CaLa3Mg5 [I41/amd] by DFT (r2SCAN) (remark: the magnetic order is undecided) => magnetic moment 0.00 μB/atom
Ba6Hf3TaMoTcO18 [P4mm] by DFT (r2SCAN) => magnetic moment 0.00 μB/atom
MgRu2Se5 [C2/m] by r2SCAN+rVV10 => magnetic moment 0.00 μB/atom
In$_{7}$Se$_{14}$V$_{4}$ [P3] by DFT (r2SCAN) (remark: the magnetic order is undecided) => magnetic moment 0.21 μB/atom
CaFMnO$_{4}$Si [P$\bar{1}$] by DFT (r2SCAN) => magnetic moment 0.00 μB/atom
Cu$_{3}$MoO$_{3}$ [Pmm2] by DFT (r2SCAN) => magnetic moment 0.00 μB/atom
CO$_{3}$Sr [P6$_{2}$] by DFT (r2SCAN) => magnetic moment 0.00 μB/atom
LaN$_{3}$Yb$_{2}$ [P2$_{1}$/m] by DFT (r2SCAN) (remark: the magnetic order is undecided) => magnetic moment 0.00 μB/atom